Computed values

1. 9R Li: RPBE lattice constant a (hexagonal axes) 3.099 Å, lattice constant c (hexagonal axes) 22.781 Å
2. amorphous In-Zn oxide (In:Zn = 1:2), O atom (bonded to 2 In and 2 Zn; 2.58 Å from the defect) at interstitial H (charge -1; as H on metal; nearest metals Zn at 1.6 Å, In at 2.0 Å, Zn at 2.3 Å, Zn at 2.8 Å and In at 3.3 Å): DFT-r2SCAN (remark: such values missed their lab check; a learned potential made the glass; usually not the lowest form at this charge) quadrupole coupling C_Q of ¹⁷O 2.33 MHz, field-gradient asymmetry η 0.61
3. reaction MnF4(g) + e⁻ → MnF3(g) + F⁻(g): CCSD(T)//ωB97X-D3(BJ) (remark: not checked against measurements; some of this molecule's thresholds have a large triples correction) thermochemical threshold energy at 0 K -1.01 eV
4. CNH2* → NH2* + C* on Mo(321): RPBE//rev-vdW-DF2 activation barrier from the adsorbed reactant 0.79 eV
5. dissociation of SnClI into SnI and Cl in the gas phase: PBE0-D3(BJ)//ωB97X-D3(BJ) (remark: not checked against measurements) bond dissociation energy at 0 K 3.81 eV
6. perovskite SrTiO3 with 3 Hf for Ti in 8 formula units, one quasi-random cell, stress-free, space group P1: r²SCAN+rVV10 (remark: not checked against measurements) mean bond length of Sr 2.723 Å, shortest bond of Sr 2.494 Å, effective coordination number of Sr 10.1, largest displacement of Sr from its ideal site 0.15 Å, mean bond length of Hf 2.057 Å, shortest bond of Hf 2.026 Å
7. bare W(110), bis(ethylcyclopentadienyl)ruthenium adsorbed on a full inhibitor layer of pyridine (bound by pyridine → C5H4N* + ½ H2; 4.7 per nm²), 1.48 nm² cell: transition-state theory on rev-vdW-DF2//r²SCAN+rVV10 (remark: not checked against measurements; with estimated vibrations) log10 of the rate constant of molecular desorption in s⁻¹ (150 °C) 11.8
8. gaseous B(CH2Ph)Cl2⁻, doublet, anion of: (benzyl)dichloroborane: ωB97X-D3(BJ) zero-point energy 3.391 eV
9. gaseous CoCl2⁺, quintet, cation of: cobalt dichloride: r²SCAN-D4//ωB97X-D3(BJ) (remark: the triplet is spin-contaminated, so the true gap may differ much) electronic energy of the triplet relative to the quintet 1.17 eV
10. short-circuited metal-insulator-metal stack (metal: Au(111), insulator: wurtzite GaN(0001)), thickness = 8 cation planes, misfit strain applied to the fcc Au electrodes, abrupt interfaces and a single domain assumed: LDA on r²SCAN+rVV10 geometries (remark: not checked against measurements) out-of-plane electric field in the film (negative if it opposes the polarization) -4.0 MV/cm
11. bare NiAl(110) slab, aniline adsorbed, surface cell area 0.92 nm²: r²SCAN+rVV10 change in the cell's dipole moment on adsorption (positive if its positive end points outward) 0.57 e Å, change in work function on adsorption -1.12 eV, zero-point correction to the adsorption energy 0.06 eV, harmonic entropy of adsorption (250 °C, 1 bar) -178 J/(mol K)
12. a-HfO2 (6.7 OH/nm²), reaction Ru(tmm)(CO)3 → Ru(tmm)(CO)2* + CO (Ru(tmm)(CO)3 = tricarbonyl(trimethylenemethane)ruthenium) at a full inhibitor layer of trimethoxy(propyl)silane (bound by Si(nPr)(OMe)3 + H* → SiC5H13O2* + CH4O; 2.5 per nm²), 1.19 nm² slab cell, gas phase at 10 Pa: transition-state theory on ωB97M-V//r²SCAN+rVV10 (remark: not checked against measurements; from a constrained structure, not a true saddle; one patch of a glass that a learned potential made; the final products' energy is unknown; with estimated vibrations) log10 of the net rate per site in s⁻¹, ignoring competing reactions (150 °C) -54.9, log10 of the net rate per site in s⁻¹, ignoring competing reactions (250 °C) -44.5, log10 of the net rate per site in s⁻¹, ignoring competing reactions (350 °C) -37.4
13. Si(100)-(2×1) with coadsorbed OH and H (one pair per dimer, all OH along one edge of the dimer row), band of the Si-H stretch of SiH bonded to three Si (2 modes per cell) at the reacting site before the step O-H* + MoO2Cl2 → O-MoO2Cl* + HCl, 1.2 nm² surface cell: rev-vdW-DF2 (remark: not checked against measurements) infrared intensity (per cell, field normal to the surface) 35 km/mol
14. single Zr atom on freestanding 1H-NbS2 monolayer with an S divacancy formed by removing the top and bottom S atoms of one column, at its adsorption site: rev-vdW-DF2 Bader charge of Zr 1.19 e, Hirshfeld moment of Zr 0.00 μB, net spin moment 0 μB, shortest Zr-S distance 2.43 Å, shortest Zr-Nb distance 2.80 Å
15. P21/c HfO2 with 6.25% of the cations replaced by Sr, charge-balanced by O vacancies at 3.12% site concentration, epitaxially strained to the (001) plane of the polar phase at 0% biaxial strain, in its own lowest-energy orientation, single Hf30Sr2O62 SQS: r²SCAN+rVV10 monoclinic angle 97.7 degrees, volume per cation site 34.61 Å³, mean in-plane stress (positive if tensile) -0.9 GPa
16. hydroxylated (0001) face of hexagonal-phase La2O3 in a rearranged configuration with OH, after exchanging 10.0 OH per square nanometer for bromine, removal of one surface atom as LaBr3(g), 1.20 nm² supercell: r²SCAN+rVV10 (remark: not checked against measurements; a rebuilt layer, which a real surface needn't reach; an upper bound) removal energy (at the easiest site found, with any ligands taken from the surface) 4.34 eV
17. Ga2O3 in the amorphous phase, Ga atom (with a share of the trapped electrons; neighbours O at 1.90, 1.91 and 1.96 Å; nearest metal Ga at 2.49 Å; 1.59 Å from the defect) at an O vacancy holding one H (charge -1; as H on metal; the missing O was bonded to 3 Ga; nearest metals Ga at 1.6 Å, Ga at 1.6 Å, Ga at 2.1 Å, Ga at 3.3 Å and Ga at 3.4 Å): LAK ΔSCF on r²SCAN geometries (remark: not checked against measurements; a learned potential made the glass; metals trap two of the electrons, and in HSE06 such forms are almost never as stable as charge +1; without the cell's charged background, about 0.2 eV higher per unit of positive charge) core-level Ga 2p binding-energy shift (relative to its element's mean in the defect-free film) -0.32 eV
18. Co(0001) (clean surface), F atom (bonded to Mo; F-Mo 1.86 Å) of intact adsorbed MoF6, adsorption density 1.19 nm⁻²: r²SCAN+rVV10 (remark: at best metastable, as a reacted form is lower) height above the adsorbate-free surface's top heavy atom 4.5 Å
19. S substituting for Al at the Σ7 (321)[-111] symmetric tilt grain boundary in CsCl-type RuAl, substituting for Al 2.3 Å from the boundary plane, one solute atom per 1.00 nm²: DFT-r2SCAN (remark: not checked against measurements) segregation energy from a substitutional site in bulk RuAl (negative if bound) -0.41 eV
20. gaseous Mo(cod)⁻, doublet, anion of: (1,5-cyclooctadiene)molybdenum: ωB97X-D3(BJ) (remark: a ground state's spin is unsure) shortest Mo-C distance (center to ligand) 2.094 Å, longest Mo-C distance (center to ligand) 2.106 Å
21. hafnon (HfSiO4), boron-for-silicon substitution (BSi), charge +1, spin 1, about C2v symmetry, nucleus: B with 4 O at 1.41 to 1.55 Å, part of the defect, 1.55 Å from the atom with the most spin: DD-PBE0 on HSE06 geometries (remark: a lower, rearranged state exists) isotropic ¹¹B hyperfine coupling a -19.2 MHz, axial ¹¹B hyperfine coupling b (A∥ = a + 2b) -1.33 MHz, quadrupole coupling eQVzz/h of ¹¹B -1.47 MHz, net spin on the atom (in its Voronoi cell) -0.027 electrons
22. rutile TiO2 with 2 Ga for Ti and 1 O vacancy in 8 formula units, lowest arrangement found, (110) film at 0% biaxial strain, space group Cm, the ideal rutile cell's axes a ≤ b, single domain at 0 K and fixed strain: DFT (LDA) (remark: the same calculation in r2SCAN+rVV10 missed its lab check; functionals disagree on whether it's polar; for one orientation of the dopants; undoped rutile TiO2 comes out much too soft) lowest principal static permittivity 50.7, middle principal static permittivity 81.7, highest principal static permittivity 173
23. surface dissociation step CH2C(O)CHCCH* + * → CH2CCHCCH* + O* on Al/Ir-terminated IrAl(110): rev-vdW-DF2 C-O distance in the transition state (breaking bond) 2.08 Å, magnitude of the transition state's imaginary frequency (rigid slab) 366 cm-1, net Bader charge on the adsorbate in the transition state -1.94 e, zero-point correction to the forward barrier -0.09 eV
24. gas-phase ion-pair formation e⁻ + Mo(NtBu)2Me → Mo(NtBu)Me⁻ + NtBu⁺ (rearranged) + e⁻: r²SCAN-D4//ωB97X-D3(BJ) (remark: not checked against measurements) thermochemical threshold energy at 0 K 10.04 eV